DFT results

hexagonal BN, Be-Be pair (Be_B–Be_B), at the measured lattice, charge 0, spin 1, about C1 symmetry, nucleus: B with 3 N at 1.40 to 1.47 Å, 3.13 Å from the atom with the most spin by DD-PBE0 on HSE06 geometries -> isotropic ¹¹B hyperfine coupling constant -11.8 MHz, axial part b of the boron-11 hyperfine tensor (where A∥ = a + 2b) -1.82 MHz, ¹¹B quadrupolar coupling constant C_Q 3.68 MHz, N↑ − N↓ in the atom's Voronoi cell -0.020 electrons